r²SCAN+rVV10 predicts that the band of the antisymmetric N-H stretch of weakly hydrogen-bonded NH2 bonded to Hf and Si (one mode per cell) at the reacting site after the step N-Hf(NH2)(NEtMe)2* + NH3 → N-Hf(NH2)2(NEtMe)* + HNEtMe (earlier: Hf(NEtMe)4 binds at N-H and loses NEtMe as HNEtMe, then NH3 replaces the grafted group's NEtMe with NH2, releasing HNEtMe) on (0001) face of beta-Si$_3$N$_4$ carrying 6.0 NH$_2$ sites and 6.0 NH sites per nm² (cell covering 1.5 square nanometres) (remark: not checked against measurements; the product may have lower forms) has an infrared intensity per cell for polarization perpendicular to the surface of 0.3 km/mol.